Calculated properties

Calculations on gaseous Bi(NMe2)⁺ (doublet, cation of: (dimethylamido)bismuth) with ωB97X-D3(BJ) yield an energy of zero-point vibrations of 2.242 eV.
With B2GP-PLYP-D3(BJ)//ωB97X-D3(BJ), we obtain for the gas-phase dissociative ionization e⁻ + Mo(C6H6)(CO)2 → Mo(CO)2 + C6H6⁺ + 2 e⁻ (remark: not checked against measurements; a ground state's spin is unsure) a thermodynamic threshold energy at 0 K of 12.43 eV.
Calculations on a free-standing (100) film of 5 cation layers cut from body-centred tetragonal (P42/mnm) GaN (indexing cell: 5.5 × 5.5 × 3.2 Å, adsorbates: none) with r²SCAN+rVV10 (remark: not checked against measurements) yield an average nearest-neighbour bond length in cation plane 1 counted inwards from the surface (mean of upper and lower faces) of 1.895 angstrom, an average nearest-neighbour bond length in cation plane 2 counted inwards from the surface (mean of upper and lower faces) of 1.941 angstrom and an average nearest-neighbour bond length in cation plane 3 counted inwards from the surface (mean of upper and lower faces) of 1.944 angstrom.
With rev-vdW-DF2, we obtain for an adlayer of NH2 on Pt(111) (1.29 nm² cell) (remark: the surface itself rearranges) a mean reaction energy per adsorbate for forming the adlayer from NH₃(g) and H₂(g), at 7.8 nm⁻² of 0.21 eV.
Calculations on the band of the O-H stretch of OH bonded to two Al (the higher in wavenumber of 2 such; 2 modes per cell) at the reacting site before the step O-H* + Hf(MeCp)2Me(OMe) → O-Hf(MeCp)2(OMe)* + CH4 on hydroxylated (0001) surface of α-Al₂O₃ at a bridging OH coverage of 15.3 nm⁻² (simulation cell of 1.4 nm²) with GGA-PBEsol (remark: not checked against measurements; rough, from few k-points) yield an in-plane infrared intensity Ix + Iy per cell of 8.9 km/mol.
Calculations on an O atom (bonded to 2 In and 2 Zn; 3.48 Å from the defect) at interstitial H (charge -1; as H on metal; nearest metals Zn at 1.8 Å, In at 1.9 Å, Zn at 2.5 Å, In at 3.4 Å and Zn at 3.5 Å) in amorphous InGaZnO4 (cooled at 3 K/ps) with HSE06 on r²SCAN geometries (remark: such values missed their lab check; a learned potential made the glass; usually not the lowest form at this charge; includes a lasting rearrangement of the glass) yield a ¹⁷O QCC (C_Q) of 1.97 MHz.
Calculations on the Mo_Te/V_Te complex (vacancy on the opposite side of the layer) in free-standing monolayer 2H-MoTe₂ with dielectric-dependent range-separated hybrid r²SCAN (remark: such values missed their lab check) yield a transition level ε(0/−1) measured from the VBM of 1.33 eV, a transition level ε(0/−1) measured down from the CBM of 0.58 eV, an ε(0/-1) vs. vacuum of -4.07 eV, a transition level ε(−1/−2) measured from the VBM of 1.66 eV, a transition level ε(−1/−2) measured down from the CBM of 0.24 eV and an ε(-1/-2) vs. vacuum of -3.74 eV.
Calculations on gaseous Rh(OAc)3⁺ (doublet, cation of: tris(acetato)rhodium) with ωB97X-D3(BJ) yield a Hirshfeld charge on Rh of 0.83 e, a Hirshfeld charge on each acetato ligand of 0.06 e, a Hirshfeld Nα − Nβ for the Rh atom of 0.82 and a Hirshfeld spin population on each acetato ligand of 0.06.
With optB88-vdW//rev-vdW-DF2, we obtain for TiCl₂_ad → TiCl_ad + Cl_ad on Al-terminated γ-TiAl (110) (remark: this method puts whole depositions too far uphill) a reaction energy with each species adsorbed separately of 0.79 eV.
With HSE06 on r²SCAN geometries, we obtain for an O atom (bonded to 2 In, 1 Ga and 1 Zn; 3.18 Å from the defect) at interstitial H (charge -1; as H on metal; nearest metals In at 1.8 Å, In at 2.0 Å, Ga at 3.2 Å, In at 3.3 Å and Zn at 3.5 Å) in non-crystalline In–Ga–Zn oxide with [In]:[Ga]:[Zn] = 10:1:1 (remark: such values missed their lab check; a learned potential made the glass; usually not the lowest form at this charge) a ¹⁷O QCC (C_Q) of 3.32 MHz.
With HSE06+D3(BJ)//r²SCAN+rVV10, we obtain for a 2-atom Rh cluster on bare Si0.5Ge0.5(100), with buckled dimers (p(2×2)) (lowest-energy configuration found, surface reaction allowed) (remark: the same calculation in r2SCAN+rVV10 missed its lab check; an atom lies within the surface; it reacts with the surface, and a lower structure may well be missing; the program warned about an electronic state) a binding energy per atom relative to free atoms (positive = bound) of 4.77 eV.
Calculations on the reaction [CH3O3S]* + MoCl5 → Cl* + [CH3O3S]MoCl4 at a full inhibitor layer of methanesulfonic acid (bound by MeSO3H + OH* → CH3SO3* + H2O; 3.4 per nm²) on amorphous SiO₂ with 4.1 OH per 100 Å² of surface (1.45 nm² slab cell, gas phase at 10 Pa) with transition-state theory on rev-vdW-DF2//r²SCAN+rVV10 (remark: not checked against measurements; a structure isn't fully relaxed; from a constrained structure, not a true saddle; one patch of a glass that a learned potential made; the slab has a lower form; with estimated vibrations) yield an activation energy for reaction out of the adsorbed state from the Arrhenius equation at 400 °C of 1.18 eV, a decadic logarithm of the rate coefficient in s⁻¹ for reaction out of the adsorbed state at 400 °C of 4.3, a log10(k_−1/s⁻¹) for the reverse step at 400 °C of 5.9 and a base-10 logarithm of the reactive sticking coefficient, 400 °C of -9.1.
With HSE, we obtain for a Ni(Hf) center in monoclinic HfO₂ [P2₁/c] (charge 0, spin 1, about C1 symmetry, nucleus: O with 1 Ni at 1.86 Å and 2 Hf at 2.05 to 2.12 Å, 1.86 Å from the atom with the most spin) (remark: the ground state is unsure) a ¹⁷O hyperfine coupling (Axx + Ayy + Azz)/3 of -3.72 MHz, an anisotropic part b of the ¹⁷O hyperfine interaction (A∥ = a_iso + 2b) of 3.17 MHz, an oxygen-17 quadrupole coupling constant (QCC) of -5.99 MHz, a ηQ of 0.16, a N↑ − N↓ in the atom's Voronoi cell of -0.031 electrons and a p-orbital spin population in the atom's PAW sphere of -0.028 electrons.
With r²SCAN ΔSCF, we obtain for an O atom (neighbours In at 2.03 Å (which has 6 O), In at 2.08 Å (6 O), Zn at 2.11 Å (5 O), In at 2.27 Å (6 O)) in non-crystalline In–Ga–Zn oxide with [In]:[Ga]:[Zn] = 5:1:3 (quenched, defect-free, sample ID 2) (remark: not checked against measurements; a learned potential made the glass) an O 1s core-level shift (CLS) from the mean O binding energy in the pristine film of 0.07 eV.
With ωB97X-D3(BJ), we obtain for the transition state of the gas-phase abstraction Hf(N(CH3)2)4 + H → Hf(CH3NCH2)(N(CH3)2)3 + H2 (doublet reaction channel) a breaking carbon–hydrogen bond distance of 1.25 angstrom, a Mayer bond order of the breaking C–H bond of 0.63, a forming H-H bond distance of 1.08 angstrom and a Mayer bond index of the incipient H–H bond of 0.34.
Calculations on Re-for-Mo substitution in a freestanding 2H-phase MoSe₂ monolayer with r²SCAN+rVV10 (remark: such values missed their lab check) yield a transition level ε(+1/0) measured from the VBM of 1.05 eV, a transition level ε(+1/0) measured down from the CBM of 0.52 eV, an ε(+1/0) vs. vacuum of -4.53 eV, a transition level ε(0/−1) measured from the VBM of 1.79 eV, a transition level ε(0/−1) measured down from the CBM of -0.22 eV and an ε(0/-1) vs. vacuum of -3.79 eV.
Calculations on an O atom (neighbours In at 2.02 Å (which has 5 O), In at 2.06 Å (6 O), In at 2.16 Å (5 O)) in amorphous In-Zn-O with In:Zn = 1:1 (pristine structure from quench run 1, 1 eV line broadening, absolute energy scale set by the measured peak of ZnO) with r²SCAN with a full core hole (remark: not checked against measurements; a learned potential made the glass) yield an absolute height of the 1st of 3 peaks in the oxygen K-edge absorption spectrum of 1.01 Mb, an O K-edge XAS intensity at the top of peak 2 of 3 (as a cross section) of 0.75 Mb and a σ_peak (O K-edge XAS, peak 3 of 3) of 0.33 Mb.
Calculations on imidazole adsorbed on Ru(0001), with a quarter layer of O in hcp hollows (2×2) (non-dissociative adsorption, θ = 0.99 nm⁻²) with r²SCAN+rVV10 yield a shortest interfacial N-Ru bond, adsorbate N to substrate Ru of 2.17 angstrom and a largest-magnitude change in C-N bond length on adsorption (signed) of -0.016 angstrom.
Calculations on the gas-phase reaction MoHI3 → MoI2 + HI with transition-state theory on ωB97M(2)//ωB97M-V (remark: not checked against measurements; the products need a change of spin) yield a log10(k∞/s⁻¹) at 200 °C of -13.3, a log10(k∞/s⁻¹) at 300 °C of -8.5 and a log10(k∞/s⁻¹) at 400 °C of -5.1.
With scalar-relativistic LDA, we obtain for a single gas-phase pair of neutral In and Au atoms (lowest-lying state found, classical elastic scattering, repulsive part of the interaction, vs. relative kinetic energy) (remark: not checked against measurements) a σMT(E = 100 eV) of 5.70 Å², a σMT(E = 300 eV) of 3.76 Å², a σMT(E = 1000 eV) of 2.16 Å² and a σMT(E = 3000 eV) of 1.22 Å².
Calculations on the band of the bend of SiH bonded to two Cl and Si (the lower in wavenumber of 2 such; one mode per cell) at the reacting site after the step SiH2Cl2(g) → SiHCl2* + H* (at two bonded surface atoms (bare Si and bare Si)) on otherwise hydrogen-covered silicon (110) face (simulation cell of 1.3 nm²) with rev-vdW-DF2 (remark: not checked against measurements; the product may have lower forms) yield a surface-normal component of the infrared intensity per cell of 59 km/mol.
Calculations on the 14 non-hydroxyl O atoms (those within 4 Å of the defect) at interstitial H (charge +1; as a hydroxyl; nearest metals Ga at 2.5 Å, Ga at 2.5 Å, Ga at 2.7 Å, Ga at 2.8 Å and Ga at 3.1 Å) in amorphous In-Ga-O with In:Ga = 1:5 with r²SCAN (remark: not checked against measurements; a learned potential made the glass; without the cell's charged background, about 0.2 eV higher per unit of positive charge) yield a mean initial-state O 1s core-level shift (CLS) in binding energy vs. the same atoms without the defect of 0.23 eV.
Calculations on rocksalt-structured AlN with 16.7% of its cation sites taken by Ca and 16.7% by Si (relaxed lattice parameters and positions (zero stress), one Al₃₂Ca₈Si₈N₄₈ SQS, no configurational averaging) with LDA (remark: the same calculation in r2SCAN+rVV10 missed its lab check) yield an energy referenced to the wurtzite polymorph of 319.2 meV per formula unit.
With r²SCAN+rVV10, we obtain for an unsupported (011) nanosheet comprising 8 cationic layers of orthorhombic Pca21-ZrO₂ (P ∥ c, 5 H₂O(ads) per face, 38 Å² cell) (remark: not checked against measurements) an average bond length of 3-fold coordinated O at the negative polar surface of 2.08 angstrom, a mean Bader charge qB of oxygen with 3 cation neighbours at the negatively polarised face of -1.29 e, a mean M–(μ_1-OH) distance on the P− side of 2.07 angstrom, a Bader charge averaged over OH species bonded to 1 cation at the surface with negative bound charge of -0.66 e, an average cation–OH bond length for 2-fold coordinated OH on the negative polar surface of 2.17 angstrom and a ⟨q_Bader⟩ for OH coordinated by 2 cations on the negative polar face of -0.71 e.